First-principles data

Crystal & Space group & System & Theory & Remark & Work function [eV] \\
\hline
tetragonal U3Si (triuranium silicide) & I4/mcm & (101) slab, 9.7 Å thick layer & r2SCAN+D3(BJ)-ATM & - & 3.47 \\
(100) monoclinic Mo3Ta4 surface & C2/m & 5.1 Å thick layer & WC & - & 3.87 \\
(001) monoclinic Zr2Sc2N3 surface & C2/m & 16.3 Å thick layer & HSE06 & - & 3.47 \\
MnCrSe4 & - & neutral manganese antisite on the chromium site (MnCr) in a sheet, supercell of 36 atoms & r2SCAN+rVV10 & - & 5.84 \\
(110) monoclinic GaNi8Pt2 surface & C2/m & 3.5 Å thick layer & r2SCAN & - & 4.75 \\
Sr3CaZn2 & P4mm & (110) surface, 5.4 Å film & LDA & - & 1.46 \\
Ge2SbTe4 & C2/m & (110) surface, 7.8 Å film & LDA & - & 4.80 \\
(001) tetragonal Ni2Cr surface & I4/mmm & 5.3 Å thick layer & HSE06 & - & 4.14 \\
Ga2AuBa & - & (11-20) thin film, ≈9-Å-thick layer, indices in the ordered crystal's lattice basis & r2SCAN & - & 3.06 \\
(11-20) rhombohedral AlZnCu2Sc4 surface & R-3m & 9.3 Å thick layer & HSE06 & - & 3.68 \\
(100) tetragonal TiZr3N4 surface & I4/mmm & 11.2 Å thick layer & r2SCAN+SOC & - & 2.24 \\
Hf2TaS3Se3 & - & V substituting for Ta in a sheet, 14.3% V & PBEsol & doubtful & 5.05 \\
Ag3SeF2 & Immm & (010) surface, 7.7 Å film & r2SCAN & doubtful & 5.10 \\
(100) monoclinic Mo6WTa2 surface & C2/m & 12.2 Å thick layer & PBEsol & - & 4.04 \\
(001) tetragonal Cu4Ni4Rh surface & I4/mmm & 3.5 Å thick layer & r2SCAN & - & 4.78 \\
(100) monoclinic ZnCaAs surface & C2/m & 9.8 Å thick layer & SG4 & - & 3.11 \\
(10-10) hexagonal Al3Ni2IrY3 surface & P-62m & 18.1 Å thick layer & r2SCAN+rVV10 & - & 3.15 \\
(10-10) hexagonal IrV3Zr2 surface & P63/mmc & 4.4 Å thick layer & PBEsol & - & 3.59 \\
(110) tetragonal AlRh8 surface & I4/mmm & 5.7 Å thick layer & r2SCAN+D3(BJ) & - & 4.79 \\
(101) tetragonal Pd3ScCa2 surface & P4/mmm & 9.6 Å thick layer & BEEF-vdW & - & 3.47 \\
NiCo2Si3 & - & (11-20) thin film, ~8 Å thick ({110} of the parent cubic lattice) & HSE06 & - & 4.98 \\
(100) monoclinic Sn6Au3Ni2Co surface & C2/m & 12.7 Å thick layer & PBEsol & - & 4.63 \\
MgIr2Zn6 & - & (11-20) film, about 7 Å thick ({10-10} on the underlying hexagonal axes) & HSE06 & - & 4.03 \\
(100) tetragonal FeMnCaGe2 surface & I-4m2 & 5.8 Å thick layer & HSE12s & doubtful & 3.68 \\